Simulation summary

## Mn at the Σ7 [-111] symmetric tilt boundary with a (321) boundary plane in bcc Mo, substituting on the most open Mo site, one solute atom per 0.93 nm²
r2SCAN meta-GGA results
remark: this method missed its lab check
energy of the segregated solute minus that of the solute on a substitutional site in bulk Mo: -0.08 eV